Calculated properties

Calculations on the (110) face of triclinic K2MnHgCl6 (P-1) (film thickness 10.8 Å) with HISS (remark: not the ground state; doubtful: it includes the strain energy of another functional's geometry) yield a surface energy σ of 0.08 J/m^2.